First-principles data

At the DFT-PBEsol level, the (001) facet of bismuth selenide Bi<sub>5</sub>Se<sub>8</sub> [F-43m] (11.9 Å film) shows a surface energy of 0.17 J/m².
According to HSE12s, the (110) facet of Co-Ni-Cu compound CoNi<sub>2</sub>Cu [P4/mmm] (5.2 Å film) (remark: doubtful: the run may have ended in a false, metastable or unconverged electronic or spin state) has a work function of 4.16 eV.
At the DFT-PBEsol level, the ordered In<sub>0.6</sub>Ga<sub>0.4</sub>As(100) surface [C2] (9.4 Å film) (remark: doubtful: the cells may differ in a second way, such as a distortion that only some of them made, so their differences needn't come from the stated change) shows a theoretical smallest direct gap of 0.928 eV.
At the DFT-HSE06 level, the zinc cadmium telluride ZnCd<sub>2</sub>Te<sub>3</sub> [Cmc2<sub>1</sub>] shows a formation energy of -0.59 eV per atom.
At the N12 level, the (010) surface of BaCuSn [C2/m] (8.7 Å film) shows a theoretical band gap of 0.00 eV.
At the HSE12s level, the LaSeO<sub>3</sub>F(010) surface [P2<sub>1</sub>/m] (3.7 Å film) shows a theoretical band gap of 4.91 eV.
At the DFT-r2SCAN level, a P<sub>Sb</sub> center in V<sub>6</sub>GeSb [Pm-3] (1 in 4) shows a substitution energy of -1.83 eV.
According to DFT-PBEsol, the (11-20) surface of Pt2CuZn [R-3m] (5.5 Å film) has a surface energy of 1.95 J/m².
According to optB86b-vdW, a neutral Va<sub>Sc</sub> center in scandium vanadium boride ScV<sub>3</sub>B<sub>8</sub> [P6/mmm] (48-atom cell) has a density of states within about 0.4 eV of the Fermi level of 0.319 states/eV per atom.
According to DFT-HSE06, a Sr<sub>Lu</sub> center in M'-type LuTaO<sub>4</sub> (1 in 4) (remark: doubtful: it includes the strain energy of another functional's geometry) has a substitution energy of 5.34 eV.
At the DFT-HSE06 level, α-PbO2-type SnO<sub>2</sub> [Pbcn] shows a mean electron effective mass of 0.22 electron masses. Experiment gives SnO2 (P42/mnm) an electron mass of 0.3 m_e (density-of-states).
At the r2SCAN+D3(BJ)-ATM level, the (010) facet of Mo-Ag compound Mo<sub>6</sub>Ag [Fmmm] (11.0 Å film) shows a surface energy of 2.85 J/m².
According to DFT-PBEsol, ordered In<sub>0.4</sub>Ga<sub>0.6</sub>As<sub>0.6</sub>Sb<sub>0.4</sub> [Cm] has a formation energy of -0.17 eV per atom.
According to DFT-r2SCAN, a neutral Pd vacancy (site 3 of 4) in Nb2PtPd9 [P4/mmm] (24-atom cell) has a mean outward shift of the defect site's first shell of neighbours of -0.043 Å and a largest shift of a host atom of 0.072 Å.
According to PBEsol+D3, a Se<sub>Br</sub> center (2-fold site) in cesium bromide CsBr<sub>3</sub> [R-3m] (1 in 24) has a net spin moment of the cell of 1 μB and a largest spin moment on one atom of 0.652 μB.
At the GAM level, a neutral V<sub>Zr</sub> center (11-fold site) in zirconium cobalt selenide Zr<sub>6</sub>CoSe<sub>2</sub> [P31m] (27-atom cell) shows a density of states within about 0.4 eV of the Fermi level of 0.817 states/eV per atom.
According to DFT-r2SCAN, K substituting for Sr (next to 1 Au and 2 Pd) in Sr8Pd5Au [I-4] (1 in 16) has a density of states within about 0.4 eV of the Fermi level of 0.435 states/eV per atom.
At the DFT-r2SCAN level, K2CuIrH6 [P-3m1] shows a lattice constant a of 5.681 Å and a lattice constant c of 4.947 Å.
According to DFT-HSE06, ordered In<sub>0.25</sub>Ga<sub>0.25</sub>Al<sub>0.5</sub>P [I-42m] has a theoretical widest gap near the Fermi level of 2.332 eV and a theoretical gap between filled and empty levels of 2.332 eV.
At the vdW-DF2 level, laitakarite (Bi<sub>4</sub>Se<sub>2</sub>S) shows a density of states within about 0.4 eV of the Fermi level of 0.156 states/eV per atom.
At the HISS level, the (110) surface of Pb2CdSeTe2 [C2/m] (8.3 Å film) shows a theoretical smallest direct gap of 2.171 eV.
According to rev-vdW-DF2, Y3Ag2Al [P-3m1] has a theoretical band gap of 0.00 eV.
According to OFR2, a neutral V<sub>Ag</sub> center (site 1 of 4) in Ag-Al compound Ag<sub>5</sub>Al<sub>3</sub> [P-4m2] (32-atom cell) has a density of states within about 0.4 eV of the Fermi level of 0.273 states/eV per atom.
According to HISS+SOC, Ba<sub>2</sub>MgB<sub>2</sub>S<sub>6</sub> [C2/m] has a theoretical band gap of 3.24 eV.